Computed values

Compound; Space group; Case; Functional; Result
GeSSe; P3m1; -2.4% biaxial strain in the (0001) plane, other dimensions held; PBE+D3(BJ); "average nearest-neighbor distance 2.452 angstrom; d_min(Se–first shell) 2.516 angstrom; d_max from Se to its first coordination shell 2.516 angstrom"
WCrSiN; Pmm2; lattice parameters set to WMoSiN values; DFT (PBE); "average nearest-neighbor distance 2.227 angstrom; ⟨dNN⟩ (Cr site, 2-fold coordination) 2.084 angstrom"